Simulation summary

Calculations on AgLaSeTe in P21/c with r2SCAN+rVV10 yield an E_f of -1.42 eV/atom.

With r2SCAN+U+rVV10, we obtain for CaCrCs2I6 in C2/m an E_f of -1.46 eV/atom.

Calculations on AmF6Zr in Cmme with r2SCAN meta-GGA yield an E_f of -3.99 eV/atom.

With r2SCAN meta-GGA, we obtain for Eu2O2S in P-3m1 an E_f of -2.84 eV/atom.

With r2SCAN+U, we obtain for Br6CeCsLi2 in R-3 an E_f of -2.00 eV/atom.

Calculations on AlPd12Zr3 in P4/mmm with r2SCAN meta-GGA yield an E_f of -0.81 eV/atom.

With r2SCAN+U, we obtain for CoCrCuF6 in P-31c an E_f of -2.34 eV/atom.

Calculations on C15H13Br4NO4 in P-1 with r2SCAN+rVV10 yield an E_f of -0.18 eV/atom.

With r2SCAN meta-GGA, we obtain for Ca2Ir3O8 in C2/m an E_f of -1.63 eV/atom.

Calculations on Cd2In2Li2PtRh in P-4m2 with r2SCAN meta-GGA yield an E_f of -0.48 eV/atom.

Calculations on Ba2Mn2AlF11 in P32 with r2SCAN+U yield an E_f of -3.66 eV/atom.

Calculations on GeO5SnSr in C2/c with r2SCAN meta-GGA yield an E_f of -2.30 eV/atom.

With r2SCAN meta-GGA, we obtain for AlFeRh2 in Fm-3m an E_f of -0.72 eV/atom.

With r2SCAN meta-GGA, we obtain for CoNi2Ti6 in Amm2 an E_f of -0.20 eV/atom.

Calculations on Th2AsBr2 in P-3m1 with r2SCAN+rVV10 yield an E_f of -1.65 eV/atom.

With r2SCAN meta-GGA, we obtain for Ag4Ca2LaSr in R-3m an E_f of -0.27 eV/atom.

With r2SCAN meta-GGA, we obtain for Ba2Ge3In6 in P-62m an E_f of -0.31 eV/atom.

With r2SCAN meta-GGA, we obtain for Ag8Au2Zn3 in P-1 an E_f of 0.01 eV/atom.

With r2SCAN meta-GGA, we obtain for AuSc2Zn3 in Fmmm an E_f of -0.54 eV/atom.

Calculations on La2FeC2 in C2/m with r2SCAN meta-GGA yield an E_f of -0.17 eV/atom.

With r2SCAN+rVV10, we obtain for C10H13N3O in P-1 an E_f of -0.13 eV/atom.

Calculations on B2Cl3O6Pr3 in P63/m with r2SCAN meta-GGA yield an E_f of -3.10 eV/atom.

Calculations on AgGa3Pd5 in P63/mcm with r2SCAN meta-GGA yield an E_f of -0.52 eV/atom.

With r2SCAN+U, we obtain for Np2O6Y in P-1 an E_f of -3.62 eV/atom.

With r2SCAN meta-GGA, we obtain for Cs2ZnPdF6 in Fm-3m an E_f of -2.44 eV/atom.

Calculations on HfPd5Zn4 in P4/mmm with r2SCAN meta-GGA yield an E_f of -0.60 eV/atom.

Calculations on AgNi2Sr2 in Immm with r2SCAN meta-GGA yield an E_f of 0.00 eV/atom.

With r2SCAN meta-GGA, we obtain for Ba3Ga2GeSi in Imm2 an E_f of -0.62 eV/atom.

Calculations on MgO6SnTe in P-31c with r2SCAN meta-GGA yield an E_f of -1.76 eV/atom.

Calculations on Cr2F8MnZn in C2/m with r2SCAN+U yield an E_f of -2.72 eV/atom.

With r2SCAN meta-GGA, we obtain for Cu8Sc in I4/mmm an E_f of -0.02 eV/atom.

Calculations on Ca2GaNi2 in C2/c with r2SCAN meta-GGA yield an E_f of -0.34 eV/atom.